DFT results

rock-salt MgO, substitutional Pd impurity at the Mg site, charge +1, spin 1/2, about D4h symmetry, nucleus: Mg with 6 O at 2.07 to 2.15 Å, 3.01 Å from the atom with the most spin, mean of 8 alike | r²SCAN on HSE06 geometries | ²⁵Mg NQCC: 1.88 MHz | Voronoi atomic spin population ρ: -0.002 electrons